Computed values

Formula  Space group  Case  Theory  Electron affinity χ [eV]
MgZn₂Te₃  No. 44  (1 0 0) surface, 4.4 Å thick  WC  2.82